We ran r²SCAN+rVV10 on InCr$_2$BS$_6$ (P4$_2$/nnm) and found that its density is 3.92 g/cm³, its energy above competing phases is 266 meV/atom, its cohesive energy is 4.07 eV/atom and its states at Fermi level is 0.31 per eV per atom.
When RuRe$_2$O$_6$ (Pbcn) is calculated with DFT-r2SCAN, the bulk modulus is 272 GPa.
When ZrCo$_2$Zn (Fm$\bar{3}$m) is calculated with DFT-r2SCAN, the bulk modulus is 131 GPa.
When CsCuTe$_3$(001) surface (C2/c) is calculated with r²SCAN+rVV10, the surface energy is 0.27 J/m².
When the (210) surface of CaPdSn (Pnma) is calculated with DFT-r2SCAN, the surface energy is 0.88 J/m².
When BaMn$_2$N$_2$ (Immm) is calculated with DFT-HSE06, the calculated band gap is 0.00 eV.
We ran r²SCAN+rVV10 on ScAlNb2Te6 (P3m1) and found that its formation energy is -0.73 eV per atom.
When Sr$_2$ZnSiS$_5$ (P2$_1$) is calculated with DFT-r2SCAN, the density is 3.12 g/cm³ and the cohesive energy is 4.28 eV/atom.
We ran r²SCAN+U on NiGaF$_5$ (I$\bar{4}$2d) and found that its largest atomic moment is 1.75 μB, its magnetisation is 0.00 T and its lead of parallel spins over the best other order is -8 meV per magnetic atom.
When beta-Mg$_3$As$_2$ (P$\bar{3}$m1) is calculated with DFT-HSE06, the calculated least direct gap is 1.77 eV. As measured, Mg3As2 (cubic, Ia-3) has a band gap of 2.6 eV.
When B$_{17}$C$_5$ (P1) is calculated with DFT-r2SCAN, the formation energy is -0.10 eV per atom.
When FeRhBe2 (Fm-3m) is calculated with DFT-PBEsol, the density is 7.48 g/cm³, the energy above competing phases is 84 meV/atom and the states at Fermi level is 1.34 per eV per atom.